With DFT (r2SCAN), we obtain for a single H substituting for one O in amorphous In–Ga oxide of composition In:Ga = 1:5 (mean over sites) (remark: a learned potential made the glass; not checked against measurements) a min. hopping barrier (single hop), H moving among metals, charge state +1 of 1.43 eV and an Ea,min of the single hop from H on metal to hydroxyl, q = +1 of 1.28 eV.
Calculations on interstitial H2 in a-InGaZnO with In:Ga:Zn = 2:1:2 (mean over sites beside voids) with HISS (remark: a learned potential made the glass; not checked against measurements) yield a barrier height of the easiest single hop taking H2 to one H on metal and an OH group, charge state 0 of 0.52 eV and a minimum energy barrier for one H2 hop to another site at charge 0 of 0.75 eV.
With DFT (r2SCAN), we obtain for low-density amorphous InGaZnO4 (5.53 g/cm³) with an O vacancy (mean over sites) (remark: a learned potential made the glass; not checked against measurements) a lowest single-hop vacancy migration barrier, charge +2 of 0.65 eV.
With HSE06 (relaxed in HSE06), we obtain for an O vacancy holding one H in amorphous In-Zn oxide (In:Zn = 1:3) (mean over sites) (remark: a learned potential made the glass; not checked against measurements; only 10 of 21 sites gave a value; in r2SCAN it would probably ionise first at some sites) a min. hopping barrier (single hop), H moving among metals, charge state +1 of 1.39 eV.
With DD-PBE0, we obtain for an O vacancy in amorphous In-Ga-Zn oxide (In:Ga:Zn = 1:1:4) (mean over sites) (remark: a learned potential made the glass; not checked against measurements) a lowest single-hop vacancy migration barrier, charge +2 of 0.64 eV.
Calculations on a single H substituting for one O in amorphous In–Ga oxide of composition In:Ga = 1:1 (mean over sites) with HSE06 (relaxed in HSE06) (remark: a learned potential made the glass; not checked against measurements; in r2SCAN it would probably ionise first at some sites) yield an Ea,min of the single hop from H on metal to hydroxyl, q = +1 of 1.19 eV and a min. hopping barrier (single hop), H moving among metals, charge state +1 of 1.57 eV.
Calculations on interstitial H in amorphous In-Ga oxide (In:Ga = 2:1) (mean over sites) with HSE06 (relaxed in HSE06) (remark: a learned potential made the glass; not checked against measurements; only 12 of 32 sites gave a value; in r2SCAN it would probably ionise first at some sites; a larger cell would probably lower r2SCAN's barrier at most sites) yield an Ea,min of the single hop from H on metal to hydroxyl, q = -1 of 1.27 eV.
Calculations on vacant O site in amorphous In–Ga–Zn oxide (In:Ga:Zn = 1:1:2) (mean over sites) with DD-PBE0 (remark: a learned potential made the glass; not checked against measurements; in r2SCAN it would probably ionise first at most sites; a larger cell would probably lower r2SCAN's barrier at most sites) yield a lowest single-hop vacancy migration barrier, charge 0 of 1.86 eV.